First-principles data

Crystal, Symmetry, System, Theory, Remark, Defect formation energy [eV]
FeMoV2, "P4/mmm, No. 123", "neutral C interstitial (C_{i}), 32-atom supercell, referenced to the pure elements", BEEF-vdW, doubtful: it includes the strain energy of another functional's geometry, -0.28
Al4InZn3Sr2, "P-4m2, No. 115", "neutral vacant Al site (VAl) (site 1 of 3), 30-atom supercell, referenced to the pure elements", r2SCAN+SOC, doubtful: it includes the strain energy of another functional's geometry, 1.58